Calculated properties

Formula & System & Method & Remark & Result \\
\hline
dissociation of adsorbed BN into adsorbed B and N on Si-terminated TaSi$_{2}$(10$\bar{1}$2) & - & harmonic transition-state theory on r2SCAN+rVV10//rev-vdW-DF2 & the same calculation in rev-vdW-DF2 missed its lab check on barriers; the surface itself rearranges & log10(k$_{rev}$/s⁻¹) at 300 °C, per site at unit coverages 4.0 \\
adsorbate-free Cu (111) facet & surface Cu atom (bonded to 9 Cu, and to Al and Br of the adsorbate; 0.1 Å below the adsorbate-free surface's top heavy atom) beside intact adsorbed AlBr3, coverage 1.14 per nm² & r2SCAN on r2SCAN+rVV10 geometries & - & ground-state Bader charge of Cu -0.16 e; final-state partial charge on Cu from Bader analysis, including the charge of the core hole 0.39 e \\
NH$_{2}$/NH-terminated β-Si$_{3}$N$_{4}$(0001) (6.0 NH$_{2}$ nm⁻², 6.0 NH nm⁻²) & reaction N-InMe2* + NH3 → N-InMe(NH2)* + CH4 (co-reactant's ligand exchange; following N-H* + InMe3 → N-InMe2* + CH4; the grafted In is bonded to one N and two NH2 of the surface), 1.50 nm² cell & transition-state theory on ωB97M-V//r2SCAN+rVV10 & r2SCAN+rVV10 missed its lab check on barriers & log10 of the rate in s⁻¹ per unoccupied site for gas-phase reactant at 1 Torr crossing the barrier at 100 °C -11.5; log10 of the rate in s⁻¹ per unoccupied site for gas-phase reactant at 1 Torr crossing the barrier at 200 °C -8.5; log10 of the rate in s⁻¹ per unoccupied site for gas-phase reactant at 1 Torr crossing the barrier at 300 °C -6.6; log10 of the rate in s⁻¹ per unoccupied site for gas-phase reactant at 1 Torr crossing the barrier at 400 °C -5.2; lg(k/s⁻¹), adsorbed state → TS, at 100 °C -5.9; lg(k/s⁻¹), adsorbed state → TS, at 200 °C -2.0 \\
reaction Ti(CH$_{2}$)* → Ti* + CH$_{2}$* on Al-terminated Al$_{3}$Ti(110) & - & rev-vdW-DF2 & the program warned about an electronic state & d(Ti–C) at the transition state for the bond being cleaved 4.17 Å; magnitude of the TS imaginary frequency with the slab atoms held fixed 41 1/cm; total net Bader charge of the adsorbed species in the TS geometry -0.93 e; zero-point vibrational energy correction to the forward reaction barrier -0.02 eV \\
a-In-Ga-O (cation ratio In:Ga = 1:2) & Ga atom (bonded to 4 O at 1.80 to 1.92 Å), defect-free, quenched sample 2 & r²SCAN & such values missed their lab check; a learned potential made the glass & C_Q(⁷¹Ga) -18.8 MHz; quadrupole asymmetry parameter η 0.45 \\
reaction Rh(acac)(cod)* + O* → Rh(cod)* + CH3C(O)2CHC(CH3)O* on Rh(211) & acac: acetylacetonate, cod: 1,5-cyclooctadiene & optB88-vdW//rev-vdW-DF2 & this method puts whole depositions too far uphill & ΔE$_{rxn}$ (species adsorbed separately) -0.34 eV \\
amorphous SiO2 with 4.1 OH per nm² & band of the O-H stretch of hydrogen-bonded OH bonded to Si (the 3rd highest in wavenumber of 3 such; one mode per cell) at the reacting site after the step O-H* + Hf(NEtMe)4 → O-Hf(NEtMe)3* + HNEtMe, 1.5 nm² cell & rev-vdW-DF2 & one small patch, and a learned potential made the glass; the product may have lower forms & mean bond distance of the stretching bonds 1.055 Å \\
gas-phase reaction GaCl2(OPh) → GaCl2 + OPh & - & PBE0-D3(BJ) & not checked against measurements & bond dissociation enthalpy, ΔH_298 270.8 kJ mol⁻¹; entropy change of the reaction at 298 K and 1 bar 175 J/(mol K) \\
Li-V co-doped wurtzite AlN with 8.33% Li and 8.33% V on the cation sites & stress-free, one quasi-random Al40Li4V4N48 cell, single domain & HSE06 & the same calculation in r2SCAN+rVV10 missed its lab check; only r2SCAN+rVV10 found the lowest electronic state & piezoelectric coefficient d$_{33}$ 8.0 pm/V; piezoelectric coefficient d$_{31}$ -3.0 pm/V; piezoelectric coefficient d$_{15}$ -1.7 pm/V; film piezoelectric modulus d33,f under substrate clamping, along c 5.48 pm/V \\
gaseous HfI(NMe2)2 & name: bis(dimethylamido)iodohafnium & PBE0-D3(BJ)//ωB97X-D3(BJ) & not checked against measurements & vertical ionisation energy (VIE) 6.08 eV; adiabatic ionization potential 5.92 eV; EA_ad 0.42 eV \\
neutral Mg atom interacting with a neutral Cd atom in vacuum & lowest electronic state found, relative to the separate atoms & scalar-relativistic Hartree-Fock & not checked against measurements & interaction energy at a separation of 0.2 Å 10400.2 eV; interaction energy at a separation of 0.25 Å 6389.9 eV; interaction energy at a separation of 0.3 Å 4214.8 eV; interaction energy at a separation of 0.35 Å 2944.9 eV; interaction energy at a separation of 0.4 Å 2106.2 eV; interaction energy at a separation of 0.45 Å 1517.2 eV \\
gas-phase electron-impact dissociative ionization e + MoF$_{5}$(NH$_{2}$) → MoF$_{5}$⁺ + NH$_{2}$ + 2e & - & B2GP-PLYP-D3(BJ)//ωB97X-D3(BJ) & not checked against measurements & thermodynamic threshold (T = 0 K) 12.30 eV \\